Computed values

K6AsBi [P-6m2, #187] by r2SCAN meta-GGA → volume 41.3 Å³/atom
La3LuSc2O9 [P3m1] by r2SCAN meta-GGA → volume 14.0 Å³/atom
ThCr2Si2-type BaPd2As2 by PET-OMAD-S (machine-learned potential) → volume 20.6 Å³/atom
WNiAl [Cmmm] by GGA-PBEsol → volume 13.4 Å³/atom
SrCaLa2Ag2Se6 [Pm, #6] by HSE06 hybrid DFT → volume 27.2 Å³/atom
TiRu4In [F-43m, #216] by GGA-PBEsol → volume 15.4 Å³/atom
MAX-phase Ti2GaC, uniaxial strain ∥ [0001]: -1.2% by PET-OMAD-S (machine-learned potential) → volume 13.2 Å³/atom
BaBi2HfO6 [R3] by MACE-MPA-0 (machine-learned potential) → volume 16.8 Å³/atom